First-principles data

Formula; System; Functional; Remark; Core-level O 1s binding-energy shift (relative to its element's mean in the defect-free film) [eV]
amorphous InGaZnO4; "O atom (of a hydroxyl; neighbours Zn at 2.04 Å (which has 4 O), In at 2.29 Å (6 O), In at 2.45 Å (6 O); H at 0.986 Å; 0.99 Å from the defect) at interstitial H (charge -1; as a hydroxyl; nearest metals Zn at 2.4 Å, Ga at 2.7 Å, In at 2.8 Å, In at 2.9 Å and Zn at 3.3 Å)"; HSE06 ΔSCF on r²SCAN geometries; "a learned potential made the glass; metals trap two of the electrons, and in HSE06 such forms are almost never as stable as charge +1; includes a lasting rearrangement of the glass; without the cell's charged background, about 0.2 eV higher per unit of positive charge"; 0.78